DFT results

Within SevenNet-0 (machine-learned potential), W3Rh2Pt in P4/mmm is found to have a formation energy of -0.32 eV per atom.

KBSiS4 in I-4, tetragonal was studied in PET-OMAD-S (machine-learned potential), where its elastic constant C44 equals 1.52 GPa and its Poisson's ratio (Hill average) equals 0.408.